{"formula": "BeCd3Se2Te2", "sg": "Cmm2", "xc": "r2SCAN", "remark": "doubtful", "hole mass (harmonic mean over directions) [m_e]": 0.577}
{"formula": "RbCd2BO3BrCl", "sg": "R3", "xc": "r2SCAN", "hole mass (harmonic mean over directions) [m_e]": 2.195, "highest zone-centre vibration of the computed cell [cm⁻¹]": 1241, "energy of mixing from RbCd2BO3Br2 and RbCd2BO3Cl2 in the R32 structure [meV/atom]": -0.443}
{"formula": "KZnSH", "sg": "R-3m", "xc": "optB88-vdW", "hole mass (harmonic mean over directions) [m_e]": 0.726}
{"formula": "SrCdO2", "sg": "P3121", "xc": "r2SCAN+D4", "remark": "doubtful", "hole mass (harmonic mean over directions) [m_e]": 3.494}
{"formula": "LaSeO3F", "sg": "P-1", "xc": "PBEsol", "hole mass (harmonic mean over directions) [m_e]": 1.976, "shear modulus (Hill average) [GPa]": 14.47, "Young's modulus (Hill average) [GPa]": 38.52, "Poisson's ratio (Hill average)": 0.331, "longitudinal speed of sound in a polycrystal [km/s]": 3.728}
{"formula": "Y7InO12", "sg": "Pm", "xc": "LDA", "remark": "doubtful", "hole mass (harmonic mean over directions) [m_e]": 2.260}
{"formula": "NaLi5O6", "sg": "Cm", "xc": "r2SCAN", "hole mass (harmonic mean over directions) [m_e]": 2.983, "highest zone-centre vibration of the computed cell [cm⁻¹]": 882.7, "energy of mixing from LiO and NaO in the C2/m structure [meV/atom]": 16.99}
{"formula": "BaCdF4", "sg": "Cmcm", "xc": "PBEsol", "remark": "doubtful", "hole mass (harmonic mean over directions) [m_e]": 2.342}
{"formula": "half-Heusler ZrPtPb", "xc": "LDA", "hole mass (harmonic mean over directions) [m_e]": 0.345, "shear modulus (Hill average) [GPa]": 60.40, "Young's modulus (Hill average) [GPa]": 159.2, "elastic constant C11 [GPa]": 215.7, "elastic constant C12 [GPa]": 110.1}
{"formula": "ScSb3SeTe5", "sg": "R3m", "xc": "vdW-DF2", "hole mass (harmonic mean over directions) [m_e]": 0.446}
{"formula": "GaNbO4", "sg": "I-4", "xc": "optPBE-vdW", "remark": "doubtful", "hole mass (harmonic mean over directions) [m_e]": 5.035}
{"formula": "Al4GaP4As", "sg": "Imm2", "xc": "r2SCAN", "hole mass (harmonic mean over directions) [m_e]": 0.320}
{"formula": "ZnYGaSe2STe", "sg": "P1", "xc": "PBEsol", "hole mass (harmonic mean over directions) [m_e]": 0.424, "shear modulus (Hill average) [GPa]": 19.68, "Young's modulus (Hill average) [GPa]": 50.40, "Poisson's ratio (Hill average)": 0.281, "longitudinal speed of sound in a polycrystal [km/s]": 3.614}
{"formula": "Ga2AlP2Bi", "sg": "I-4m2", "xc": "r2SCAN", "remark": "doubtful: the gap is so narrow that the bands may be inverted", "hole mass (harmonic mean over directions) [m_e]": 0.092}
{"formula": "KLiCdO2", "sg": "P3m1", "xc": "r2SCAN+D4", "hole mass (harmonic mean over directions) [m_e]": 1.057}
{"formula": "MgCd3SeS3", "sg": "R3m", "xc": "PBEsol", "hole mass (harmonic mean over directions) [m_e]": 0.366, "highest zone-centre vibration of the computed cell [cm⁻¹]": 328.4, "energy of mixing from MgCd3S4 and MgCd3Se4 in the P-43m structure [meV/atom]": 4.609, "shear modulus (Hill average) [GPa]": 16.87, "Young's modulus (Hill average) [GPa]": 46.10, "Poisson's ratio (Hill average)": 0.367}